{"formula": "Na3PtH4", "sg": "#63", "xc": "r2SCAN", "avg. on-site spring constant k of Na [N/m]": 33, "avg. on-site spring constant k of Pt [N/m]": 329, "avg. on-site spring constant k of H [N/m]": 87}
{"formula": "BaNbVO6", "sg": "#143", "xc": "r2SCAN", "remark": "signs depend on the cell's orientation", "second-harmonic generation coefficient d11 [pm/V]": 4.71, "second-harmonic generation coefficient d22 [pm/V]": -3.57, "second-harmonic generation coefficient d33 [pm/V]": 2.77, "second-harmonic generation coefficient d31 [pm/V]": -2.60}